WC run on orthorhombic CuCoGaO4 [Imma], Pb-for-Co substitution (Pb_Co), 1/4 substitution (remark: not the ground state) finished: near-Fermi-level density of states (DOS, window half-width ≈ 0.4 eV) = 0.597 states/eV per atom, spin polarization ratio near the Fermi energy = -8.26 %, total spin magnetic moment of the cell = 8.512 μ_B, largest local magnetic moment (spin contribution) = 2.617 μ_B